Calculated properties

When La<sub>4</sub>AsPSe<sub>2</sub> [C2, #5] is calculated with DFT (r2SCAN), the As–neighbour distance averaged over the 6 closest atoms is 3.035 angstrom and the P–neighbour distance averaged over the 6 closest atoms is 3.006 angstrom.
When Sc2SbAsO8 [P-1] is calculated with DFT (r2SCAN), the As–neighbour distance averaged over the 6 closest atoms is 1.854 angstrom.
We ran DFT (r2SCAN) on Ca<sub>3</sub>Hg<sub>2</sub>As<sub>3</sub>P [Cm, #8] and found that its As–neighbour distance averaged over the 6 closest atoms is 2.899 angstrom and its P–neighbour distance averaged over the 6 closest atoms is 2.854 angstrom.
When Sc<sub>5</sub>PBi<sub>2</sub>As<sub>2</sub> [Imm2, #44] is calculated with DFT (r2SCAN), the As–neighbour distance averaged over the 6 closest atoms is 2.814 angstrom.
When AsPTe<sub>3</sub> [C2/m, #12] is calculated with rVV10, the As–neighbour distance averaged over the 6 closest atoms is 2.948 angstrom and the P–neighbour distance averaged over the 6 closest atoms is 2.900 angstrom.
We ran r2SCAN+D3(BJ) on Po<sub>6</sub>Bi<sub>2</sub>As<sub>4</sub>Se<sub>3</sub> [C2/m, #12] and found that its As–neighbour distance averaged over the 6 closest atoms is 2.904 angstrom and its Bi–neighbour distance averaged over the 6 closest atoms is 3.052 angstrom.
We ran DFT (r2SCAN) on Sc<sub>6</sub>AsP<sub>2</sub>Sb<sub>3</sub> [C2/m, #12] and found that its As–neighbour distance averaged over the 6 closest atoms is 2.742 angstrom and its P–neighbour distance averaged over the 6 closest atoms is 2.697 angstrom.
When Al<sub>10</sub>As<sub>5</sub>P<sub>3</sub>Sb<sub>2</sub> [Pm, #6] is calculated with DFT (PBEsol), the As–neighbour distance averaged over the 6 closest atoms is 2.603 angstrom and the P–neighbour distance averaged over the 6 closest atoms is 2.551 angstrom.
We ran rVV10 on Te<sub>2</sub>AsPS [C2/m, #12] and found that its As–neighbour distance averaged over the 6 closest atoms is 2.789 angstrom and its P–neighbour distance averaged over the 6 closest atoms is 2.754 angstrom.
We ran r2SCAN+D3(BJ) on SbAs3 [Fdd2] and found that its As–neighbour distance averaged over the 6 closest atoms is 2.894 angstrom.